Relaxed structures from a DFT study of these cases:
- tetrakis(dimethylamido)hafnium adsorbed on a full inhibitor layer of acetone (bound by acetone → C3H5O* + ½ H2; 4.7 per nm²) on bare W(110)
- the reaction Hf(NMe2)4 → C8H23HfN4* + H* (by C-H scission; Hf(NMe2)4 = tetrakis(dimethylamido)hafnium) at a full inhibitor layer of acetone (bound by acetone → C3H5O* + ½ H2; 4.7 per nm²) on bare W(110)
- the reaction [C3H5O]* + Hf(NMe2)4 → NMe2* + [C3H5O]Hf(NMe2)3 (Hf(NMe2)4 = tetrakis(dimethylamido)hafnium) at a full inhibitor layer of acetone (bound by acetone → C3H5O* + ½ H2; 4.7 per nm²) on bare W(110)
- the reaction Hf(NMe2)4 → Hf(NMe2)3* + NMe2* (Hf(NMe2)4 = tetrakis(dimethylamido)hafnium) at a full inhibitor layer of acetone (bound by acetone → C3H5O* + ½ H2; 4.7 per nm²) on bare W(110)
- tetrakis(dimethylamido)hafnium adsorbed on a full inhibitor layer of acetone (bound by acetone → C3H5O* + ½ H2; 4.7 per nm²), less one molecule per cell, on bare W(110)
- the reaction Hf(NMe2)4 → C8H23HfN4* + H* (by C-H scission; Hf(NMe2)4 = tetrakis(dimethylamido)hafnium) at a full inhibitor layer of acetone (bound by acetone → C3H5O* + ½ H2; 4.7 per nm²), less one molecule per cell, on bare W(110)
- the reaction Hf(NMe2)4 → Hf(NMe2)3* + NMe2* (Hf(NMe2)4 = tetrakis(dimethylamido)hafnium) at a full inhibitor layer of acetone (bound by acetone → C3H5O* + ½ H2; 4.7 per nm²), less one molecule per cell, on bare W(110)
- the reaction [C3H5O]* + Hf(NMe2)4 → NMe2* + [C3H5O]Hf(NMe2)3* (Hf(NMe2)4 = tetrakis(dimethylamido)hafnium) at a full inhibitor layer of acetone (bound by acetone → C3H5O* + ½ H2; 4.7 per nm²), less one molecule per cell, on bare W(110)

They can include metastable forms and reference structures, such as a clean host or a free molecule. Learned potentials proposed many of the starting structures, and made any amorphous part.

A slab (C20H36NO6W84), relaxed in r2SCAN+rVV10 with the first 42 atoms held:
147
Lattice="12.9382 0 0 -5.9863 11.47 0 0 0 30" pbc="T T F"
W 3.862 0.273 6
W 11.586 0.819 6
W 6.373 1.365 6
W 1.159 1.912 6
W 8.883 2.458 6
W 3.669 3.004 6
W -1.545 3.55 6
W 6.179 4.096 6
W 0.965 4.643 6
W 8.69 5.189 6
W 3.476 5.735 6
W -1.738 6.281 6
W 5.986 6.827 6
W 0.772 7.374 6
W 8.497 7.92 6
W 3.283 8.466 6
W -1.931 9.012 6
W 5.793 9.558 6
W 0.579 10.104 6
W -4.635 10.651 6
W 3.09 11.197 6
W 0 0 8.235
W 7.724 0.546 8.235
W 2.51 1.092 8.235
W 10.235 1.639 8.235
W 5.021 2.185 8.235
W -0.193 2.731 8.235
W 7.531 3.277 8.235
W 2.317 3.823 8.235
W 10.042 4.37 8.235
W 4.828 4.916 8.235
W -0.386 5.462 8.235
W 7.338 6.008 8.235
W 2.124 6.554 8.235
W -3.09 7.101 8.235
W 4.635 7.647 8.235
W -0.579 8.193 8.235
W 7.145 8.739 8.235
W 1.931 9.285 8.235
W -3.283 9.832 8.235
W 4.441 10.378 8.235
W -0.772 10.924 8.235
W 1.16 1.908 10.448
W -1.909 9.007 10.448
W 3.857 0.287 10.491
W 11.564 0.81 10.463
W 6.362 1.375 10.455
W 8.875 2.469 10.503
W 3.656 3.017 10.465
W -1.536 3.542 10.479
W 6.184 4.11 10.5
W 0.962 4.648 10.47
W 8.682 5.199 10.473
W 3.484 5.743 10.484
W -1.745 6.258 10.482
W 5.972 6.823 10.486
W 0.768 7.352 10.466
W 8.491 7.912 10.472
W 3.283 8.462 10.453
W 5.801 9.533 10.46
W 0.587 10.126 10.462
W -4.619 10.658 10.467
W 3.109 11.211 10.497
W -0.169 2.735 12.579
W 2.29 3.766 12.584
W -3.06 7.209 12.622
W -0.585 8.206 12.581
W 7.151 8.795 12.629
W 1.925 9.215 12.602
W -3.193 9.826 12.62
W -5.929 11.418 12.608
W 7.763 0.579 12.666
W 2.525 1.076 12.713
W 5.028 2.172 12.657
W 7.448 3.272 12.675
W 10.096 4.315 12.729
W 4.775 4.923 12.748
W 7.336 6.061 12.73
W 2.076 6.573 12.669
W 4.639 7.62 12.739
W 4.431 10.312 12.672
W -0.642 10.891 12.684
W 10.244 1.675 12.796
W -0.392 5.441 12.792
O 8.414 4.538 14.077
O 6.402 0.056 14.348
O 9.114 0.722 14.324
O -3.371 11.174 14.301
O 11.668 2.175 14.361
H 5.772 7.239 14.421
N 1.016 6.024 14.48
C 8.597 6.863 14.493
C 3.017 9.8 14.491
C 7.327 10.307 14.54
C 1.272 0.014 14.604
C 6.206 2.443 14.59
C -1.689 4.554 14.606
H -3.196 6.834 14.611
H 1.893 9.93 14.558
C 5.553 1.13 14.675
C 10.745 3.165 14.707
C 3.775 11.006 14.746
H 2.071 4.157 14.772
H -0.6 4.524 14.764
O 4.648 4.974 14.826
C 7.863 5.648 14.796
H 7.888 9.39 14.788
H 7.27 2.379 14.866
H 0.082 7.903 14.895
C 4.802 7.278 15.033
H 8.254 7.677 15.128
H 3.303 8.964 15.111
H 5.691 3.197 15.177
H 6.462 10.395 15.184
C 1.54 4.951 15.329
H -2.146 5.226 15.329
C 0.532 7.049 15.419
H 1.798 1.822 15.634
C 4.568 6.021 15.572
H 4.816 8.107 15.736
C 1.184 0.932 15.792
C 4.77 0.838 15.923
H 0.159 1.26 15.948
H 9.311 2.049 15.926
H 0.754 4.442 15.907
H -1.743 11.359 15.859
C 9.992 2.89 15.985
H 2.252 5.358 16.04
H 1.358 7.447 16.025
H 11.194 0.447 16.089
H 4.042 1.628 16.11
H -0.222 6.625 16.096
C 4.432 11.156 16.088
C 7.423 5.37 16.194
H 9.434 3.772 16.273
H 6.752 4.519 16.277
H 4.863 10.206 16.407
H 6.92 6.258 16.571
H 1.544 0.416 16.691
H 5.47 0.802 16.768
H 10.729 2.689 16.772
H 8.289 5.199 16.844
H 3.676 11.436 16.832
C 4.271 5.81 17.034
H 3.987 4.776 17.227
H 3.473 6.475 17.372
H 5.149 6.043 17.641

A molecule (C9H23HfN3O), relaxed in r2SCAN+rVV10:
37
C9H23HfN3O
C -3.229 0.769 -0.625
C -2.662 -0.352 -1.088
C -3.328 -1.3 -2.033
O -1.421 -0.736 -0.74
H -4.229 1.044 -0.927
H -2.702 1.413 0.07
H -2.733 -1.399 -2.944
H -4.33 -0.967 -2.295
H -3.388 -2.293 -1.582
Hf 0.28 -0.138 0.077
C 0.581 1.928 -1.933
N 1.364 0.907 -1.26
C 2.712 0.811 -1.767
H 0.499 1.74 -3.013
H -0.443 1.964 -1.537
H 1.016 2.929 -1.799
H 3.257 0.025 -1.242
H 3.261 1.754 -1.63
H 2.728 0.581 -2.842
C -0.927 0.515 2.656
N -0.061 1.089 1.641
C 0.306 2.454 1.934
H -1.215 -0.51 2.388
H -1.856 1.089 2.777
H -0.431 0.466 3.636
H 0.947 2.85 1.145
H -0.578 3.103 2.017
H 0.853 2.53 2.885
C 1.472 -2.822 -0.225
N 1.356 -1.726 0.719
C 1.97 -2.026 1.991
H 0.98 -2.574 -1.174
H 2.522 -3.053 -0.454
H 1.003 -3.742 0.153
H 1.85 -1.186 2.677
H 1.524 -2.916 2.459
H 3.047 -2.222 1.883

A slab (C26H54HfN4O6W84), relaxed in r2SCAN+rVV10 with the first 42 atoms held:
175
Lattice="12.9382 0 0 -5.9863 11.47 0 0 0 30" pbc="T T F"
W 3.862 0.273 6
W 11.586 0.819 6
W 6.373 1.365 6
W 1.159 1.912 6
W 8.883 2.458 6
W 3.669 3.004 6
W -1.545 3.55 6
W 6.179 4.096 6
W 0.965 4.643 6
W 8.69 5.189 6
W 3.476 5.735 6
W -1.738 6.281 6
W 5.986 6.827 6
W 0.772 7.374 6
W 8.497 7.92 6
W 3.283 8.466 6
W -1.931 9.012 6
W 5.793 9.558 6
W 0.579 10.104 6
W -4.635 10.651 6
W 3.09 11.197 6
W 0 0 8.235
W 7.724 0.546 8.235
W 2.51 1.092 8.235
W 10.235 1.639 8.235
W 5.021 2.185 8.235
W -0.193 2.731 8.235
W 7.531 3.277 8.235
W 2.317 3.823 8.235
W 10.042 4.37 8.235
W 4.828 4.916 8.235
W -0.386 5.462 8.235
W 7.338 6.008 8.235
W 2.124 6.554 8.235
W -3.09 7.101 8.235
W 4.635 7.647 8.235
W -0.579 8.193 8.235
W 7.145 8.739 8.235
W 1.931 9.285 8.235
W -3.283 9.832 8.235
W 4.441 10.378 8.235
W -0.772 10.924 8.235
W 0.753 7.376 10.444
W 3.856 0.276 10.479
W 11.572 0.823 10.472
W 6.365 1.366 10.457
W 1.168 1.921 10.465
W 8.884 2.471 10.516
W 3.643 3.007 10.463
W -1.539 3.532 10.485
W 6.193 4.106 10.481
W 0.956 4.652 10.48
W 8.682 5.198 10.473
W 3.465 5.727 10.475
W -1.746 6.264 10.485
W 5.977 6.845 10.457
W 8.495 7.914 10.483
W 3.282 8.46 10.474
W -1.913 9.008 10.452
W 5.809 9.538 10.46
W 0.589 10.12 10.477
W -4.623 10.657 10.472
W 3.116 11.212 10.491
W 5.041 2.119 12.607
W -0.152 2.747 12.598
W 4.822 4.925 12.597
W -3.084 7.208 12.631
W -0.547 8.18 12.62
W 1.951 9.254 12.621
W -3.193 9.827 12.621
W -5.918 11.415 12.621
W 7.781 0.576 12.673
W 2.535 1.081 12.698
W 7.443 3.282 12.676
W 2.35 3.779 12.708
W -0.43 5.487 12.667
W 7.268 6.064 12.728
W 2.115 6.556 12.679
W 4.64 7.616 12.675
W 7.109 8.787 12.678
W 4.452 10.338 12.66
W -0.637 10.879 12.7
W 10.249 1.66 12.802
W 10.056 4.333 12.752
O 8.344 4.561 14.117
O 3.617 4.403 14.321
O -3.362 11.18 14.294
O 6.413 0.055 14.358
O 9.068 0.852 14.377
O 11.645 2.301 14.379
C 8.489 6.886 14.513
C 3.173 9.899 14.514
C 1.285 0.031 14.605
C 6.137 2.452 14.562
C -1.554 4.716 14.571
H -0.429 4.721 14.641
H -3.316 6.822 14.64
C 3.31 6.794 14.574
H 2.045 9.844 14.637
C 7.343 10.32 14.563
C 5.537 1.111 14.666
C 2.755 5.45 14.671
H 4.426 6.843 14.737
C 10.833 3.374 14.752
C 7.726 5.677 14.776
H 7.923 9.42 14.823
C 3.797 11.181 14.765
H 7.188 2.457 14.89
H 5.554 3.178 15.123
H 8.148 7.704 15.141
H 3.616 9.132 15.142
H 6.485 10.413 15.215
H -1.955 5.444 15.274
H 2.812 7.486 15.251
H -0.837 7.724 15.292
H 1.861 1.831 15.617
H 1.389 4.147 15.697
C 1.212 0.967 15.78
C 4.756 0.827 15.916
H 0.199 1.338 15.915
H 9.241 2.413 15.891
C 1.903 5.098 15.854
H -1.776 11.359 15.858
H 11.261 0.666 16.024
C 10.034 3.148 16.009
H 6.219 4.705 15.977
H 1.151 5.869 16.035
H 4.044 1.629 16.11
C 7.015 5.439 16.065
H 0.604 8.399 16.063
H -0.933 9.283 16.128
C 4.5 11.377 16.078
C -0.476 8.284 16.182
H 9.601 4.089 16.342
H 6.558 6.384 16.37
H 4.928 10.439 16.434
H 1.538 0.453 16.693
H 9.748 0.232 16.821
H 5.462 0.779 16.755
H 10.71 2.794 16.794
H 2.525 5.002 16.753
H 7.697 5.125 16.864
H -2.705 6.861 16.874
H 2.525 9.647 17.203
H 4.115 7.657 17.293
N -0.794 7.602 17.415
H -0.744 4.545 17.498
C -2.221 7.498 17.631
H -2.715 8.481 17.589
H 0.492 3.328 17.858
C 2.229 9.352 18.219
C -0.172 4.085 18.306
C 3.709 7.455 18.298
H 1.186 9.679 18.347
N 2.352 7.921 18.43
H 3.76 6.376 18.462
H -2.438 7.059 18.611
Hf 0.546 7.113 18.874
H 2.839 9.931 18.929
H -0.876 3.546 18.962
N 0.57 5.09 19.029
H 4.38 7.941 19.022
H 2.137 3.832 19.703
C 1.376 4.525 20.092
H 1.9 5.314 20.644
N -0.111 7.796 20.687
H 0.765 3.969 20.821
H -1.474 6.206 20.871
H 1.158 9.459 20.876
C -1.175 7.117 21.398
C 0.342 8.964 21.408
H -2.069 7.751 21.508
H -0.465 9.701 21.545
H -0.861 6.821 22.411
H 0.713 8.703 22.411

A slab (C26H54HfN4O6W84), relaxed in r2SCAN+rVV10 with the first 42 atoms held:
175
Lattice="12.9382 0 0 -5.9863 11.47 0 0 0 30" pbc="T T F"
W 3.862 0.273 6
W 11.586 0.819 6
W 6.373 1.365 6
W 1.159 1.912 6
W 8.883 2.458 6
W 3.669 3.004 6
W -1.545 3.55 6
W 6.179 4.096 6
W 0.965 4.643 6
W 8.69 5.189 6
W 3.476 5.735 6
W -1.738 6.281 6
W 5.986 6.827 6
W 0.772 7.374 6
W 8.497 7.92 6
W 3.283 8.466 6
W -1.931 9.012 6
W 5.793 9.558 6
W 0.579 10.104 6
W -4.635 10.651 6
W 3.09 11.197 6
W 0 0 8.235
W 7.724 0.546 8.235
W 2.51 1.092 8.235
W 10.235 1.639 8.235
W 5.021 2.185 8.235
W -0.193 2.731 8.235
W 7.531 3.277 8.235
W 2.317 3.823 8.235
W 10.042 4.37 8.235
W 4.828 4.916 8.235
W -0.386 5.462 8.235
W 7.338 6.008 8.235
W 2.124 6.554 8.235
W -3.09 7.101 8.235
W 4.635 7.647 8.235
W -0.579 8.193 8.235
W 7.145 8.739 8.235
W 1.931 9.285 8.235
W -3.283 9.832 8.235
W 4.441 10.378 8.235
W -0.772 10.924 8.235
W 0.753 7.376 10.444
W 3.857 0.275 10.479
W 11.573 0.823 10.472
W 6.365 1.366 10.456
W 1.168 1.92 10.465
W 8.884 2.471 10.515
W 3.643 3.007 10.463
W -1.539 3.532 10.485
W 6.193 4.106 10.481
W 0.956 4.652 10.48
W 8.682 5.198 10.473
W 3.465 5.727 10.475
W -1.746 6.264 10.485
W 5.977 6.845 10.457
W 8.495 7.914 10.483
W 3.282 8.46 10.474
W -1.914 9.008 10.452
W 5.809 9.539 10.461
W 0.589 10.12 10.478
W -4.622 10.657 10.473
W 3.116 11.212 10.491
W 5.04 2.119 12.607
W -0.151 2.747 12.598
W 4.822 4.925 12.597
W -3.085 7.207 12.63
W -0.548 8.18 12.619
W 1.95 9.254 12.622
W -3.194 9.826 12.621
W -5.918 11.415 12.621
W 7.78 0.576 12.673
W 2.536 1.08 12.699
W 7.443 3.282 12.676
W 2.35 3.779 12.708
W -0.43 5.487 12.666
W 7.268 6.064 12.729
W 2.114 6.557 12.679
W 4.64 7.616 12.675
W 7.109 8.787 12.678
W 4.451 10.338 12.66
W -0.637 10.879 12.7
W 10.25 1.66 12.803
W 10.058 4.332 12.752
O 8.347 4.561 14.118
O 3.617 4.404 14.322
O -3.362 11.177 14.295
O 6.412 0.057 14.359
O 9.067 0.855 14.378
O 11.647 2.299 14.379
C 8.49 6.886 14.513
C 3.17 9.902 14.514
C 1.286 0.031 14.606
C 6.137 2.454 14.563
C -1.551 4.714 14.57
H -0.426 4.719 14.64
H -3.315 6.819 14.64
C 3.309 6.796 14.573
H 2.041 9.846 14.634
C 7.341 10.323 14.563
C 5.537 1.114 14.667
C 2.755 5.452 14.67
H 4.424 6.846 14.739
C 10.836 3.372 14.753
C 7.727 5.676 14.775
H 7.917 9.419 14.821
C 3.794 11.183 14.766
H 7.188 2.458 14.893
H 5.555 3.182 15.122
H 8.15 7.702 15.143
H 3.611 9.135 15.144
H 2.808 7.488 15.249
H 6.483 10.417 15.215
H -1.953 5.442 15.273
H -0.904 7.698 15.3
H 1.864 1.831 15.617
H 1.388 4.15 15.698
C 1.214 0.968 15.78
C 4.756 0.831 15.918
H 0.202 1.34 15.915
H 9.252 2.408 15.898
C 1.903 5.101 15.854
H -1.779 11.364 15.86
H 11.262 0.664 16.025
C 10.04 3.148 16.011
H 6.226 4.7 15.982
H 1.153 5.873 16.035
H 4.047 1.635 16.113
C 7.02 5.438 16.067
H 0.483 8.479 16.07
H -1.118 9.239 16.144
C 4.498 11.378 16.078
C -0.585 8.278 16.192
H 9.601 4.088 16.339
H 6.561 6.382 16.371
H 4.922 10.438 16.435
H 1.539 0.455 16.695
H 9.747 0.235 16.822
H 5.464 0.778 16.755
H 10.721 2.804 16.797
H 2.526 5.005 16.753
H 7.705 5.128 16.865
H -2.721 6.726 16.906
H 2.407 9.723 17.171
H 4.082 7.788 17.257
N -0.845 7.57 17.424
H -0.704 4.525 17.51
H -2.809 8.337 17.637
C -2.259 7.383 17.661
H 0.553 3.333 17.881
C 2.135 9.412 18.19
C -0.122 4.083 18.322
C 3.681 7.565 18.259
H 1.082 9.703 18.333
H 3.767 6.488 18.415
N 2.308 7.985 18.393
H -2.436 6.922 18.639
Hf 0.532 7.13 18.864
H 2.733 10.008 18.895
H -0.816 3.54 18.985
N 0.604 5.108 19.033
H 4.334 8.07 18.987
H 2.191 3.879 19.716
C 1.42 4.565 20.1
H 1.934 5.366 20.644
N -0.104 7.802 20.689
H 0.82 4.006 20.835
H -1.458 6.204 20.88
H 1.162 9.467 20.874
C -1.154 7.112 21.41
C 0.357 8.965 21.413
H -2.048 7.741 21.54
H -0.45 9.698 21.57
H -0.822 6.808 22.415
H 0.744 8.695 22.408

A slab (C26H54HfN4O6W84), relaxed in r2SCAN+rVV10 with the first 42 atoms held:
175
Lattice="12.9382 0 0 -5.9863 11.47 0 0 0 30" pbc="T T F"
W 3.862 0.273 6
W 11.586 0.819 6
W 6.373 1.365 6
W 1.159 1.912 6
W 8.883 2.458 6
W 3.669 3.004 6
W -1.545 3.55 6
W 6.179 4.096 6
W 0.965 4.643 6
W 8.69 5.189 6
W 3.476 5.735 6
W -1.738 6.281 6
W 5.986 6.827 6
W 0.772 7.374 6
W 8.497 7.92 6
W 3.283 8.466 6
W -1.931 9.012 6
W 5.793 9.558 6
W 0.579 10.104 6
W -4.635 10.651 6
W 3.09 11.197 6
W 0 0 8.235
W 7.724 0.546 8.235
W 2.51 1.092 8.235
W 10.235 1.639 8.235
W 5.021 2.185 8.235
W -0.193 2.731 8.235
W 7.531 3.277 8.235
W 2.317 3.823 8.235
W 10.042 4.37 8.235
W 4.828 4.916 8.235
W -0.386 5.462 8.235
W 7.338 6.008 8.235
W 2.124 6.554 8.235
W -3.09 7.101 8.235
W 4.635 7.647 8.235
W -0.579 8.193 8.235
W 7.145 8.739 8.235
W 1.931 9.285 8.235
W -3.283 9.832 8.235
W 4.441 10.378 8.235
W -0.772 10.924 8.235
W 0.756 7.372 10.448
W 3.854 0.276 10.475
W 11.57 0.826 10.472
W 6.366 1.363 10.452
W 1.166 1.922 10.461
W 8.884 2.471 10.508
W 3.641 3.006 10.458
W -1.54 3.535 10.479
W 6.194 4.105 10.473
W 0.957 4.655 10.477
W 8.685 5.199 10.467
W 3.47 5.727 10.465
W -1.733 6.283 10.503
W 5.978 6.847 10.453
W 8.496 7.917 10.48
W 3.285 8.457 10.469
W -1.914 9.009 10.465
W 5.81 9.541 10.46
W 0.574 10.102 10.496
W -4.629 10.661 10.468
W 3.113 11.213 10.485
W 5.041 2.126 12.592
W -0.148 2.755 12.591
W 4.818 4.924 12.584
W -3.095 7.219 12.631
W 1.964 9.268 12.598
W -3.199 9.828 12.609
W -5.919 11.414 12.626
W 7.781 0.59 12.679
W 2.528 1.083 12.696
W 7.446 3.279 12.663
W 2.354 3.776 12.701
W 10.053 4.34 12.737
W -0.435 5.48 12.676
W 7.258 6.056 12.716
W 2.163 6.541 12.674
W 4.649 7.623 12.669
W 7.113 8.793 12.682
W 4.466 10.342 12.659
W -0.64 10.898 12.703
W 10.256 1.666 12.794
W -0.584 8.224 12.843
H 0.465 6.759 13.705
O 8.338 4.551 14.105
O 3.65 4.39 14.327
O -3.347 11.203 14.29
O 6.412 0.1 14.356
O 9.078 0.841 14.367
O 11.634 2.297 14.374
C 6.15 2.493 14.536
C 8.467 6.871 14.495
C 3.17 9.892 14.499
C 1.298 0.046 14.604
C 5.534 1.162 14.649
C -1.581 4.704 14.565
H -0.452 4.672 14.605
H -3.343 6.79 14.64
C 3.333 6.792 14.586
H 2.038 9.849 14.594
C 7.35 10.337 14.569
C 10.811 3.362 14.742
C 2.796 5.441 14.664
H 4.45 6.853 14.731
C 7.705 5.662 14.758
H 7.904 9.426 14.839
C 3.797 11.166 14.763
H 7.194 2.479 14.882
H 5.572 3.232 15.084
H 8.119 7.687 15.118
H 3.591 9.119 15.134
C -0.401 8.565 15.167
H 6.491 10.45 15.217
H -1.945 5.453 15.266
H 2.84 7.468 15.285
H 0.609 8.169 15.348
H -2.974 8.86 15.258
H -0.335 9.648 15.322
H 1.862 1.854 15.61
H 1.413 4.132 15.665
C 1.224 0.984 15.778
H 9.166 2.433 15.835
C 1.912 5.09 15.824
C 4.753 0.921 15.907
H 0.207 1.344 15.921
H -1.776 11.452 15.884
H 11.263 0.641 16.027
C 9.989 3.128 15.983
H 6.223 4.69 16.001
H 1.147 5.854 15.974
H 4.038 1.729 16.063
C 7.013 5.434 16.06
C 4.497 11.356 16.077
N -1.297 7.992 16.171
H 9.597 4.077 16.344
C -2.543 8.724 16.262
H 6.554 6.379 16.36
H 4.919 10.414 16.429
H 1.562 0.474 16.69
H 2.506 5.019 16.745
H -2.414 9.737 16.675
H 9.747 0.212 16.822
H 5.454 0.913 16.752
H 10.638 2.716 16.76
H 1.88 10.278 16.839
H 7.714 5.139 16.852
H -3.269 8.198 16.89
H -0.801 4.428 17.014
H 3.49 8.405 17.531
H 0.265 10.246 17.535
C 1.316 9.997 17.739
H 0.464 3.687 18.005
C -0.405 4.364 18.027
Hf -0.315 7.612 17.959
N 1.455 8.593 18.07
C 2.812 8.22 18.38
N -0.053 5.671 18.513
H 2.869 7.157 18.623
H 1.646 10.646 18.565
H -1.168 3.884 18.661
H -2.801 6.774 19.098
H 3.208 8.788 19.235
N -1.516 8.416 19.389
H -3.631 8.291 19.485
C -2.731 7.691 19.696
H 1.466 5.023 19.846
C 0.53 5.603 19.843
H -0.453 10.131 19.953
H -2.215 10.313 20.008
H 0.768 6.605 20.221
C -1.385 9.612 20.185
H -0.153 5.136 20.568
H -2.776 7.392 20.755
H -1.381 9.385 21.262

A slab (C26H54HfN4O6W84), relaxed in r2SCAN+rVV10 with the first 42 atoms held:
175
Lattice="12.9382 0 0 -5.9863 11.47 0 0 0 30" pbc="T T F"
W 3.862 0.273 6
W 11.586 0.819 6
W 6.373 1.365 6
W 1.159 1.912 6
W 8.883 2.458 6
W 3.669 3.004 6
W -1.545 3.55 6
W 6.179 4.096 6
W 0.965 4.643 6
W 8.69 5.189 6
W 3.476 5.735 6
W -1.738 6.281 6
W 5.986 6.827 6
W 0.772 7.374 6
W 8.497 7.92 6
W 3.283 8.466 6
W -1.931 9.012 6
W 5.793 9.558 6
W 0.579 10.104 6
W -4.635 10.651 6
W 3.09 11.197 6
W 0 0 8.235
W 7.724 0.546 8.235
W 2.51 1.092 8.235
W 10.235 1.639 8.235
W 5.021 2.185 8.235
W -0.193 2.731 8.235
W 7.531 3.277 8.235
W 2.317 3.823 8.235
W 10.042 4.37 8.235
W 4.828 4.916 8.235
W -0.386 5.462 8.235
W 7.338 6.008 8.235
W 2.124 6.554 8.235
W -3.09 7.101 8.235
W 4.635 7.647 8.235
W -0.579 8.193 8.235
W 7.145 8.739 8.235
W 1.931 9.285 8.235
W -3.283 9.832 8.235
W 4.441 10.378 8.235
W -0.772 10.924 8.235
W 0.757 7.372 10.448
W 3.854 0.276 10.475
W 11.571 0.827 10.472
W 6.366 1.363 10.452
W 1.166 1.922 10.461
W 8.884 2.471 10.509
W 3.641 3.006 10.458
W -1.54 3.535 10.48
W 6.194 4.105 10.473
W 0.957 4.655 10.477
W 8.685 5.199 10.466
W 3.471 5.727 10.465
W -1.733 6.283 10.503
W 5.978 6.846 10.452
W 8.497 7.917 10.48
W 3.284 8.457 10.469
W -1.914 9.009 10.464
W 5.81 9.541 10.459
W 0.575 10.102 10.496
W -4.629 10.661 10.468
W 3.114 11.213 10.484
W 5.041 2.125 12.594
W -0.149 2.755 12.592
W 4.817 4.924 12.584
W -3.095 7.218 12.632
W 1.966 9.269 12.598
W -3.199 9.828 12.609
W -5.918 11.414 12.626
W 7.781 0.589 12.678
W 2.529 1.083 12.697
W 7.444 3.279 12.663
W 2.354 3.775 12.701
W 10.053 4.342 12.738
W -0.434 5.481 12.676
W 7.259 6.056 12.714
W 2.164 6.542 12.674
W 4.65 7.624 12.669
W 7.113 8.793 12.681
W 4.466 10.344 12.659
W -0.641 10.897 12.703
W 10.257 1.664 12.793
W -0.583 8.224 12.842
H 0.465 6.759 13.706
O 8.333 4.553 14.104
O 3.649 4.395 14.327
O -3.347 11.202 14.29
O 6.413 0.099 14.354
O 9.077 0.848 14.367
O 11.628 2.301 14.374
C 6.152 2.491 14.538
C 8.465 6.869 14.497
C 3.174 9.899 14.5
C 1.297 0.045 14.605
C -1.577 4.708 14.567
H -0.448 4.669 14.602
H -3.346 6.782 14.64
C 3.336 6.798 14.585
H 2.043 9.854 14.599
C 7.35 10.335 14.569
C 5.535 1.16 14.65
C 10.808 3.368 14.742
C 2.797 5.448 14.666
H 4.453 6.859 14.729
C 7.699 5.663 14.757
H 7.907 9.425 14.837
C 3.797 11.175 14.763
H 7.196 2.475 14.883
H 5.576 3.229 15.089
H 8.119 7.686 15.12
H 3.598 9.128 15.136
C -0.393 8.565 15.162
H -2.959 8.845 15.247
H 6.492 10.444 15.219
H -1.937 5.458 15.269
H 2.843 7.476 15.283
H 0.619 8.18 15.344
H -0.337 9.648 15.318
H 1.866 1.851 15.611
H 1.41 4.144 15.665
C 1.224 0.983 15.779
H 9.143 2.46 15.823
C 1.915 5.099 15.827
C 4.757 0.916 15.91
H 0.209 1.347 15.92
H -1.778 11.45 15.883
H 11.278 0.645 16.013
C 9.979 3.137 15.979
H 6.164 4.733 15.969
H 1.156 5.868 15.981
H 4.048 1.727 16.074
C 6.992 5.433 16.051
C 4.503 11.37 16.073
N -1.282 7.988 16.17
C -2.533 8.716 16.254
H 9.606 4.09 16.35
H 6.579 6.392 16.373
H 4.914 10.427 16.435
H 1.559 0.473 16.691
H 2.513 5.02 16.744
H -2.407 9.735 16.654
H 9.759 0.243 16.815
H 5.463 0.899 16.752
H 10.616 2.702 16.753
H 7.672 5.082 16.837
H -3.255 8.195 16.888
H 2.127 10.137 16.937
H -0.751 4.305 17.005
H 0.444 10.225 17.415
H 3.478 8.174 17.622
C 1.433 9.894 17.752
H 0.546 3.655 18.018
C -0.37 4.266 18.024
Hf -0.372 7.531 17.975
N 1.433 8.477 18.052
C 2.743 8.006 18.427
N -0.119 5.594 18.518
H -1.107 3.734 18.646
H 2.724 6.933 18.634
H 1.712 10.505 18.626
H -1.249 10.314 18.831
H 3.128 8.518 19.323
N -1.629 8.314 19.376
H -2.898 10.006 19.383
C -1.843 9.735 19.544
C 0.468 5.567 19.848
H 1.44 5.051 19.853
H -2.261 6.481 20.18
H 0.638 6.585 20.227
H -3.497 7.75 20.189
C -2.421 7.552 20.317
H -0.183 5.059 20.574
H -1.568 10.075 20.554
H -2.172 7.803 21.36
